Computed values

Co2Pt, thin (001)-oriented layer, ~11 Å thick by r²SCAN -> vacuum work function 4.89 eV